Computed values

CsNaPH [No. 156] by r2SCAN+rVV10 -> me* 0.38 m₀
Ca₃AgO₄ [No. 65] by r2SCAN shifted to the HSE06 gap -> index of refraction for a-polarized light (589 nm) 1.68, index of refraction for b-polarized light (589 nm) 1.63, n (E ∥ c, λ = 589 nm) 1.52
Na₅TaO₅ [No. 15] by DFT (r2SCAN) -> hole effective mass at 7° from the normal to the bc plane 4.7 m₀, effective hole mass along a direction tilted 7° from the c axis 20 m₀, mh* along b 37 m₀
Ti₂Rh₂Sn [No. 127] by DFT (r2SCAN) -> nearest-neighbour bond length d(Ti–Rh) 2.62 Å, nearest-neighbour bond length d(Rh–Sn) 2.88 Å
C₂₄H₂₄MnN₂O₈ [No. 2] by r2SCAN+rVV10 -> electron DOS mass mde 6.8 m₀, effective density of states for electrons at T = 300 K 4.4e+20 per cm³, E(next same-spin CB) − E(lowest CB) 0.00 eV, spin splitting between the conduction band edges 0.01 eV, valence-band hole effective mass 27 m₀, density of states effective mass of holes 8.5 m₀
Sc2Ti2O5Se2 [I4/mmm] by r2SCAN shifted to the HSE06 gap -> long-wavelength limit of the optical refractive index n∞ 2.59, high-frequency dielectric constant 6.70, refractive index n (λ = 589 nm) 2.89, Δn (long-wavelength limit) 0.089, birefringence at 589 nm 0.063, photon energy at which the direct absorption coefficient reaches 1 μm⁻¹ 2.25 eV
SrCaCu10 [Pmmm] by DFT (r2SCAN) -> E_form -0.1 eV atom⁻¹
KGaP₂O₇ [No. 14] by DFT (r2SCAN) -> 3p orbital population per P atom (occupied states) 1.1, P 3p-band center vs. VBM (occupied states) -5.27 eV, 2p orbital population per O atom (occupied states) 5.0, O 2p-band center vs. VBM (occupied states) -2.80 eV
ScNiGaN [No. 129] by DFT (r2SCAN) -> average Bader charge of Sc 1.80 e, average Bader charge of Ni -0.24 e, average Bader charge of Ga 0.30 e, average Bader charge of N -1.86 e
Hf₃PdAu₂Al₃ [No. 189] by DFT (r2SCAN) -> bare conduction-electron plasma energy Ep 2.94 eV, minimum Drude plasma frequency over polarization directions 2.54 eV, lowest plasmon energy ħω_pl 15.65 eV, solar absorptance of an opaque sample 46 %, luminous transmittance T_lum for a 10 nm thin film 23 %, hyperbolic spectral bandwidth Δ(ħω) 0.00 eV
Sc₃Pd₂ [No. 127] by DFT (r2SCAN) -> interband imaginary permittivity ε″ at 3 eV 8.9, interband imaginary permittivity ε″ at 5 eV 8.8
La₃RhAg₂In₃ [No. 189] by DFT (r2SCAN) -> CIELAB lightness L* 78, CIELAB a* -1, yellowness (b*) 4, metric chroma C*ab 5